Hg2Sb3Cl (C2/c, no. 15) / r2SCAN+rVV10 / formation energy: -0.2 eV per atom
Sr2Rh2As (C2/c) / r2SCAN meta-GGA / volume: 23 Å³ per atom
Pt4AgZn8 (Pmm2, no. 25) / r2SCAN meta-GGA / electrons per atom (filled shells, Pt 5d): 9.3 / band centre from the Fermi level (filled shells, Pt 5d): -3.51 eV / electrons per atom (filled shells, Ag 4d): 9.9 / band centre from the Fermi level (filled shells, Ag 4d): -5.11 eV / electrons per atom (filled shells, Zn 3d): 10 / band centre from the Fermi level (filled shells, Zn 3d): -7.67 eV
KAsSe2 (Cc, no. 9) / r2SCAN+rVV10 / electrons per atom (filled shells, K 3p): 6.0 / band centre from the valence band top (filled shells, K 3p): -13.01 eV / electrons per atom (filled shells, As 4s): 1.8 / band centre from the valence band top (filled shells, As 4s): -10.34 eV / electrons per atom (filled shells, As 4p): 2.9 / electrons per atom (filled shells, Se 4p): 4.6